Computed values

* WMoN2 (P3m1): SevenNet-l3i5 (machine-learned potential) formation energy per atom -0.17 eV atom⁻¹
* zinc-blende ZnO: MACE-MPA-0+D3(BJ) (machine-learned potential) formation energy per atom -1.57 eV atom⁻¹ [experiment: ZnO (P63mc): formation enthalpy = -348.28 kJ/mol (298.15 K)]